* Ru(CO)2⁻ formation from gaseous Ru(CO)2(PH3) by electron-induced dipolar dissociation with loss of PH3⁺: B2GP-PLYP-D3(BJ)//ωB97X-D3(BJ) (remark: not checked against measurements) thermochemical threshold at 0 K 9.88 eV
* gas-phase dissociative ionization e⁻ + Ga(NEt2)3 → Ga(NEt2)2 + NEt2⁺ (rearranged) + 2 e⁻: PBE0-D3(BJ)//ωB97X-D3(BJ) (remark: not checked against measurements) thermochemical threshold at 0 K 8.15 eV
* gas-phase ion-pair dissociation e⁻ + CBr3 → CBr2⁺ + Br⁻ + e⁻: ωB97M-V//ωB97X-D3(BJ) (remark: not checked against measurements) thermochemical threshold at 0 K 7.81 eV
* the gas-phase dissociative ionization e⁻ + AlH2(OMe) → AlH2 + OCH3⁺ (rearranged) + 2 e⁻: B2GP-PLYP-D3(BJ)//ωB97X-D3(BJ) (remark: not checked against measurements) thermochemical threshold at 0 K 12.14 eV
* the gas-phase dissociative electron attachment e⁻ + La(SMe)3 → La(SMe)2 + SMe⁻: r2SCAN-D4//ωB97X-D3(BJ) (remark: not checked against measurements) thermochemical threshold at 0 K 2.03 eV
* gas-phase ion-pair formation e⁻ + HfCpF2 → HfCpF⁺ + F⁻ + e⁻: r2SCAN-D4//ωB97X-D3(BJ) (remark: not checked against measurements) thermochemical threshold at 0 K 10.02 eV
* the gas-phase ion-pair formation e⁻ + MgF(NH2) → Mg(NH2)⁺ + F⁻ + e⁻: r2SCAN-D4//ωB97X-D3(BJ) (remark: not checked against measurements) thermochemical threshold at 0 K 9.85 eV
* gas-phase dissociative electron attachment e⁻ + GeMe3(NH2) → GeMe2(NH2) + CH3⁻: B2GP-PLYP-D3(BJ)//ωB97X-D3(BJ) (remark: not checked against measurements) thermochemical threshold at 0 K 3.33 eV
* loss of Br⁻ from AsH2Br on gas-phase electron attachment to leave neutral AsH2: PBE0-D3(BJ)//ωB97X-D3(BJ) (remark: not checked against measurements) thermochemical threshold at 0 K -0.62 eV
* gas-phase ion-pair formation e⁻ + B(vinyl)Cl2 → B(vinyl)Cl⁺ + Cl⁻ + e⁻: B2GP-PLYP-D3(BJ)//ωB97X-D3(BJ) (remark: not checked against measurements) thermochemical threshold at 0 K 8.25 eV
* gas-phase dissociative ionization e⁻ + Te(SMe)2 → Te(SMe)⁺ + SMe + 2 e⁻: B2GP-PLYP-D3(BJ)//ωB97X-D3(BJ) (remark: not checked against measurements; a ground state's spin is unsure) thermochemical threshold at 0 K 10.23 eV
* the gas-phase dissociative electron attachment e⁻ + LaH2(NH2) → LaH2 + NH2⁻: PBE0-D3(BJ)//ωB97X-D3(BJ) (remark: not checked against measurements) thermochemical threshold at 0 K 3.51 eV
* the gas-phase dissociative ionization e⁻ + GaH(OtBu) → GaH + OtBu⁺ (rearranged) + 2 e⁻: r2SCAN-D4//ωB97X-D3(BJ) (remark: not checked against measurements) thermochemical threshold at 0 K 8.45 eV
* gas-phase dissociative electron attachment e⁻ + GeEtCl3 → GeEtCl2⁻ + Cl: B2GP-PLYP-D3(BJ)//ωB97X-D3(BJ) (remark: not checked against measurements) thermochemical threshold at 0 K 1.20 eV
* gas-phase dipolar dissociation e⁻ + RhI → Rh⁺ + I⁻ + e⁻: r2SCAN-D4//ωB97X-D3(BJ) (remark: not checked against measurements; an atom's spin-orbit lowering may be too small) thermochemical threshold at 0 K 7.38 eV
* gas-phase electron–WH2F2 collision process yielding the WH2F⁺ fragment ion, a neutral F atom and 2 free electrons: B2GP-PLYP-D3(BJ)//ωB97X-D3(BJ) (remark: not checked against measurements; a ground state's spin is unsure) thermochemical threshold at 0 K 14.30 eV
* the gas-phase ion-pair formation e⁻ + TiBr2 → TiBr⁺ + Br⁻ + e⁻: ωB97M-V//ωB97X-D3(BJ) (remark: not checked against measurements) thermochemical threshold at 0 K 7.96 eV
* Sn⁻ production from gas-phase SnH by electron attachment with H atom loss: CCSD(T)//ωB97X-D3(BJ) (remark: not checked against measurements) thermochemical threshold at 0 K 1.28 eV
* the gas-phase dissociative electron attachment e⁻ + PdI → Pd⁻ + I: CCSD(T)//ωB97X-D3(BJ) (remark: not checked against measurements; includes a large, rough spin-orbit shift) thermochemical threshold at 0 K 1.49 eV
* gas-phase ion-pair dissociation e⁻ + GeH3(OH) → GeH2(OH)⁺ + H⁻ + e⁻: PBE0-D3(BJ)//ωB97X-D3(BJ) (remark: not checked against measurements) thermochemical threshold at 0 K 10.35 eV
* gas-phase dissociative ionization e⁻ + B(CH2SiMe3)Cl2 → BCl2⁺ + CH2SiMe3 + 2 e⁻: B2GP-PLYP-D3(BJ)//ωB97X-D3(BJ) (remark: not checked against measurements) thermochemical threshold at 0 K 11.90 eV
* the gas-phase ion-pair formation e⁻ + CF2ICF2I → CF2ICF2⁺ + I⁻ + e⁻, parent molecule: tetrafluoro-1,2-diiodoethane: B2GP-PLYP-D3(BJ)//ωB97X-D3(BJ) (remark: not checked against measurements) thermochemical threshold at 0 K 7.70 eV
* gas-phase dissociative electron attachment e⁻ + Ti(MeCp)F3 → TiF3⁻ + MeCp: B2GP-PLYP-D3(BJ)//ωB97X-D3(BJ) (remark: not checked against measurements) thermochemical threshold at 0 K 2.39 eV
* gas-phase dissociative electron attachment e⁻ + SiH2(SMe) → SiH2 + SMe⁻: r2SCAN-D4//ωB97X-D3(BJ) (remark: not checked against measurements) thermochemical threshold at 0 K 1.31 eV
* the gas-phase dissociative ionization e⁻ + N2O → N2⁺ + O + 2 e⁻, parent molecule: nitrous oxide: B2GP-PLYP-D3(BJ)//ωB97X-D3(BJ) (remark: this method's mean absolute error is over its lab check's limit) thermochemical threshold at 0 K 17.27 eV
* gas-phase EI fragmentation pathway NH2OH + e⁻ → H2NO + H⁺ + 2e⁻, parent molecule: hydroxylamine: r2SCAN-D4//ωB97X-D3(BJ) thermochemical threshold at 0 K 16.55 eV
* gas-phase dissociative electron attachment e⁻ + Si(allyl)Cl3 → Si(allyl)Cl2⁻ (rearranged) + Cl: PBE0-D3(BJ)//ωB97X-D3(BJ) (remark: not checked against measurements) thermochemical threshold at 0 K 2.42 eV
* gas-phase dissociative electron attachment e⁻ + RuCp(allyl) → RuCp⁻ + allyl: r2SCAN-D4//ωB97X-D3(BJ) (remark: not checked against measurements; a ground state's spin is unsure) thermochemical threshold at 0 K 3.16 eV
* the gas-phase dissociative ionization e⁻ + WF6(NMe3) → WF5(NMe3) + F⁺ + 2 e⁻: B2GP-PLYP-D3(BJ)//ωB97X-D3(BJ) (remark: not checked against measurements) thermochemical threshold at 0 K 21.11 eV
* the gas-phase dissociative ionization e⁻ + Si(SiMe3)Cl3 → SiCl3 + SiMe3⁺ + 2 e⁻: B2GP-PLYP-D3(BJ)//ωB97X-D3(BJ) (remark: not checked against measurements) thermochemical threshold at 0 K 9.74 eV
* gas-phase dissociative ionization e⁻ + SiH2(OEt) → SiH(OEt)⁺ + H + 2 e⁻: B2GP-PLYP-D3(BJ)//ωB97X-D3(BJ) (remark: not checked against measurements) thermochemical threshold at 0 K 10.47 eV
* the gas-phase dissociative electron attachment e⁻ + SiHFI → SiFI⁻ + H: B2GP-PLYP-D3(BJ)//ωB97X-D3(BJ) (remark: not checked against measurements) thermochemical threshold at 0 K 0.80 eV